DFT results

We ran HSE06 hybrid DFT on Nb on the Mg site in rock salt MgO (charge 0, spin 3/2, about Oh symmetry, nucleus: Nb with 6 O at 2.21 Å, part of the defect and with the most spin) (remark: transition-metal guests' couplings missed their lab check; much of the isotropic part may be the PAW potential's error; the PAW potential put a test molecule's isotropic part far off; the orbital term is left out, and may be large) and found that its A$_{iso}$(⁹³Nb) is -245 MHz.
We ran PBEsol on HSE06 geometries on Ge on the Zr site next to Nb on the Zr site in monoclinic ZrO$_{2}$ (P2$_{1}$/c) (charge 0, spin 1/2, about C1 symmetry, nucleus: Nb with 7 O at 1.94 to 2.30 Å, part of the defect, 3.88 Å from the atom with the most spin) (remark: transition-metal guests' couplings missed their lab check; this charge is never the stable one) and found that its A$_{iso}$(⁹³Nb) is -8.46 MHz and its anisotropic hyperfine constant b of ⁹³Nb (A∥ = a + 2b) is 2.88 MHz.